formula  space group  theory  result
Li3Sn2Cl7  P1  r2SCAN, of the electrons alone, at long wavelengths  birefringence 0.122; n 1.984
Na3TaO4  P2/c  HSE06 hybrid DFT  calculated electronic band gap 6.3 eV
LiCaN  Pnma  r2SCAN meta-GGA  B_0 75 GPa; modulus of rigidity 43 GPa; elastic modulus 109 GPa
CsCl-type AuCd  -  r2SCAN, from the optical spectrum  ħω_p (Drude) 9.14 eV
TaO2(OH)  Ima2  r2SCAN+D4  calculated direct band gap 3.52 eV
CaTiN2  P4/nmm  r2SCAN meta-GGA  static dielectric constant ε_0 28
ScFeSb  F-43m  r2SCAN meta-GGA  root-mean-square Fermi speed ⟨v_F²⟩^(1/2) 3.06 10⁵ m/s; squared plasma energy (ħω_p)² of the majority spin channel less that of the minority channel 0.0 eV²
NaCaSb  P4/nmm  r2SCAN+rVV10  cell volume per atom 29 Å³/atom